NH3/Mo(321) adsorption system; rev-vdW-DF2; nearest-neighbour N_ads–Mo_surf distance 2.29 Å; longest intra-adsorbate N-H bond length 1.03 Å